DFT results

## LaZrBr₂ (space group R3m), two-dimensional (2D) nanosheet, thickness 1 layer
PBE+D3(BJ) results
DOS within ~0.2 eV of E_F: 1.147 states/eV per atom

## TiIrO₄ (space group Cmmm), (100) face, 6.4 Å thick film
vdW-DF-cx results
DOS within ~0.2 eV of E_F: 0.485 states/eV per atom

## HfN (space group P6₃/mmc)
PW91 results
DOS within ~0.2 eV of E_F: 0.251 states/eV per atom

## VNbN₂ (space group Cmc2₁), (110) face, 11.8 Å thick film
DFT (LDA) results
DOS within ~0.2 eV of E_F: 0.521 states/eV per atom

## α-Zr, (0001) face, 12.8 Å thick film
RPBE results
DOS within ~0.2 eV of E_F: 1.313 states/eV per atom

## HfSeTe (space group P3m1)
DFT-PBEsol results
DOS within ~0.2 eV of E_F: 0.240 states/eV per atom

## L21 Co₂CrSi, (110) face, 6.0 Å thick film
DFT-PBE results
DOS within ~0.2 eV of E_F: 1.068 states/eV per atom
spin polarization near E_F: 49.70 %
maximum local spin moment: 2.469 μB

## fcc Ti, (111) face, 9.5 Å thick film
revPBE results
DOS within ~0.2 eV of E_F: 2.007 states/eV per atom

## Th (space group Fm-3m), (110) surface, 10.5 Å film
DFT-r2SCAN results
DOS within ~0.2 eV of E_F: 1.724 states/eV per atom

## B2 CoAl (space group Pm3̄m), (110) face, 6.0 Å thick film
vdW-DF-cx results
DOS within ~0.2 eV of E_F: 0.847 states/eV per atom

## CuInSSe (space group P3m1)
DFT-PBE results
DOS within ~0.2 eV of E_F: 0.171 states/eV per atom
Fermi-surface average of v_F: 2.679 10⁵ m/s

## WGeSi (space group Cmcm), (010) surface, 12.1 Å film
r2SCAN+rVV10 results
DOS within ~0.2 eV of E_F: 0.433 states/eV per atom